Formula; Symmetry; Case; Functional; Strain at the best simple match to TiN(111) [%]; Smallest cell that fits TiN(111) within 2% [Å²]
TiTaSi; Fmmm; substrate: TiN(111); r²SCAN; 3.8; 116